Simulation summary

crystal  symmetry  system  theory  volume [Å³/atom]
Sc3InN4  Pm-3m  -  r2SCAN  11.8
Ge₂Si₃C₃  #156  -  AM05  12.8
Zn₂STe  #115  -1.6% [001] uniaxial strain  PBEsol  23.2
Ag₄BrCl₃  #38  -  mBEEF  30.5
PbSi4C  Imm2  -  PBEsol  19.0
GaAl₂As₂Bi  #119  -  r2SCAN  25.6
ZrRuZn₂  #123  -  PET-OMat-S (machine-learned potential)  16.1
B₂AsBi  #115  -  MS2  16.7